DFT results

| Compound | System | Method | Shortest In–F bond distance [Å] | Maximum In–F bond length [Å] | Shortest bond distance between indium and an aqua ligand [Å] | Greatest indium–oxygen bond length to an aqua ligand [Å] |
|---|---|---|---|---|---|---|
| [InF3(H2O)4] species in an aqueous medium | pentagonal bipyramidal, S = 0 | B3LYP-D4/C-PCM with no outer waters | 2.045 | 2.112 | 2.357 | 2.393 |